First-principles data

HSE06+BSE predicts that cubic Sc2Zr2O7 (space group Fd-3m, #227) has a refractive index at 589 nm with excitons of 2.238.

r2SCAN+SOC gives MgSn2ZnTe4 (space group C2/m) (remark: doubtful: it includes the strain energy of another functional's geometry) a formation energy of -0.4 eV/atom.

PET-OMat-S (machine-learned potential) predicts that monoclinic Al4NP3 (space group Cm, #8) has a transverse speed of sound in a polycrystal of 4.584 km/s and an elastic Debye temperature of 581.1 K.

PET-OMat-S (machine-learned potential) gives tetragonal Be2Cd3Te5 (space group I-4m2, #119) (remark: without LO-TO splitting) a highest zone-center phonon frequency of 436 cm-1.